DFT results

Crystal	Symmetry	Case	Theory	Result
Ti3AgTe6(10-10) slab	R-3	7.6 Å thick film	GAM	work function 4.7 eV
Fe4Co3Pd	I41/amd	(110) surface, 10.2 Å film	DFT (PBEsol)	mean distance to the nearest neighbour 2.398 Å; distance between the film's outermost nuclei 8.365 Å; shortest distance between two atoms 2.319 Å